{"formula": "outward Cl diffusion at the mixed Si/Ti-terminated (131) surface of C54-TiSi₂", "case": "axes a < b < c, 1.4 Cl atoms/nm², from its most stable site 2.15 to 4.3 Å deep to that on the surface", "xc": "RPBE on rescaled rev-vdW-DF2 geometries", "remark": "not checked against measurements; a host atom moved far off its site; metastable, as a structure with a displaced host atom lies over 1 eV lower; the saddle leads to a state with a displaced host atom; not the effective barrier, as the route passes a lower minimum that would trap the atom", "saddle-point energy relative to the initial site, ZPE not included [eV]": 0.07}
{"formula": "out-diffusion of F at the tetragonal MoSi₂(112) surface with Si termination", "case": "fluorine at 1.2 atoms per nm², moving from its lowest energy minimum at depths of 2.15 to 4.3 Å to its lowest at depths up to 2.15 Å", "xc": "RPBE on rescaled rev-vdW-DF2 geometries", "remark": "not checked against measurements; not the effective barrier, as the route passes a lower minimum that would trap the atom", "saddle-point energy relative to the initial site, ZPE not included [eV]": 0.77}